Compound  Space group  Functional  Mean atomic volume [Å3/atom]
Zr2PS2  R-3m, rhombohedral  LDA  19.7
Fe2Rh8PtAuGa4  I4/mmm, tetragonal  PET-OMat-S (machine-learned potential)  14.3